Calculated properties

CdAu5Ag2 (space group Immm) by r²SCAN → mean separation ⟨d⟩ between cadmium and its 12 closest neighbors 2.925 Å
Cd1 Mg2 Pd3 Zn2 (space group Immm) by r²SCAN → mean separation ⟨d⟩ between cadmium and its 12 closest neighbors 2.858 Å